Al2 La3 Ni1 O9 (#164) was studied in r2SCAN+U, where its reflectance (450 nm) equals 12 %, its reflectance (550 nm) equals 9 %, its reflectance (633 nm) equals 10 % and its reflectance (650 nm) equals 9 %.

cesium trifluoromethanolate (#14) was studied in r2SCAN shifted to the HSE06 gap, where its refractive index at long wavelengths equals 1.44, its electronic permittivity equals 2.06, its refractive index at 589 nm equals 1.44, its birefringence at long wavelengths equals 0.024, its birefringence at 589 nm equals 0.025 and its Abbe number equals 93.